According to HSE06+BSE, COSe [R3m] (+3% biaxial strain in the (10-10) plane) has a ground-state direct-exciton binding energy of 3.760 eV and an E_opt (first bright exciton) of 3.952 eV.

At the HSE06+BSE level, SrTiF6 [R-3m] shows a ground-state direct-exciton binding energy of 2.917 eV, an E_opt (first bright exciton) of 4.465 eV and a BSE refractive index at 589 nm of 1.666.